First-principles data

Q: What does PBEsol+SOC give for Cs2F4O2Pu (C2/m)?
A: The net magnetic moment μ is 0.2 μB per atom.

Experimentally, NiO (Fm-3m) has an ordered moment of 1.8 μB (for Ni, neutron diffraction).
Q: What does LDA give for rock-salt NiO (remark: doubtful)?
A: The N(E) within ~0.4 eV of EF is 1.037 states/eV per atom and the highest spin moment of any atom is 0.221 Bohr magnetons.

Task: estimate the LDA+SOC result for Pd3Zr (Pm-3m) (same cell size and shape as YPd3).
Answer: theoretical Eg 0.0 eV

Q: What does r2SCAN give for Sn2TiO4 (P42/mbc) (-3% uniaxial strain along [110])?
A: The mean atomic volume is 15 Å³ per atom.